Computed values

[HSE06 ΔSCF on r2SCAN+rVV10 geometries] clean Cu₂O(111) surface, surface Cu atom (bonded to H and O; 0.8 Å below the adsorbate-free surface's top heavy atom) beside reacted trisilylamine (split into H8NSi3 (on Cu and O) and H (on Cu)), coverage 0.81 × 10¹⁴ cm⁻² (remark: its lab check passed, but had no case like this; another termination may be more stable; the surface is metastable, as it has a lower form; other products may be lower; less sure for a transition metal in a compound): copper 2p3/2 core-electron binding energy shift (ΔCEBE) from the same level in the substrate = 0.21 eV